ordered YInSe0.5S2.5 [P1] by PBEsol => mean electron effective mass 0.40 m_e
AlGa2P2As [I-4m2] by PBEsol (remark: doubtful: two programs disagree under PBEsol) => mean electron effective mass 0.36 m_e
Rb3TlSi2Se6 [P1] by PBEsol => mean electron effective mass 1.42 m_e
MoCs2OF5 [I4mm] by TASK (remark: doubtful) => mean electron effective mass 8.75 m_e
AgSbF6 [R-3] by r2SCAN (remark: doubtful: it relaxed to a cell whose proportions differ from the given one's by over 8%) => mean electron effective mass 0.63 m_e
NiV2O6 [C2/m] by PBEsol (remark: doubtful) => mean electron effective mass 5.07 m_e
Mg2InAl3O8 [R-3m] by PBEsol => mean electron effective mass 0.34 m_e
KRbLaYTe2S2 [P2/m] by r2SCAN+rVV10 (remark: doubtful) => mean electron effective mass 0.47 m_e
Li2CsSb [Fm-3m] by r2SCAN => mean electron effective mass 0.40 m_e
GaHg2CuTeS3 [Cm] by HSE06 => mean electron effective mass 0.09 m_e
Al2InP2Sb [Cm] by r2SCAN => mean electron effective mass 0.21 m_e
TiSi4C5 [P3m1] by PBEsol => mean electron effective mass 0.55 m_e
CuZn2BS4 [I-4] by r2SCAN => mean electron effective mass 0.25 m_e
SnGaNaO4 [I-4] by revTPSS => mean electron effective mass 0.40 m_e
GaTlCl5F [P1] by r2SCAN+D3(BJ)-ATM => mean electron effective mass 0.51 m_e
ordered CsSnBr2Cl0.5I0.5 [Amm2] by HSE06 => mean electron effective mass 0.19 m_e
La2TeSeHF [Imm2] by r2SCAN+rVV10 => mean electron effective mass 0.35 m_e
ordered Cs0.5Rb0.25K0.25Cl [P2/m] by r2SCAN => mean electron effective mass 0.43 m_e
ZrHf2Se4S2 [Cm] by mBEEF => mean electron effective mass 0.59 m_e
Sr3SeTe2 [P-3m1] by TASK => mean electron effective mass 0.38 m_e
ZnCd3Mg2O6 [C2] by r2SCAN => mean electron effective mass 0.31 m_e
InRb2H5 [I4mm] by HSE06 => mean electron effective mass 0.72 m_e
ScLiBr4 [P2/m] by TASK (remark: doubtful) => mean electron effective mass 1.64 m_e
AlCoMnTa [F-43m] by mBJ => mean electron effective mass 1.06 m_e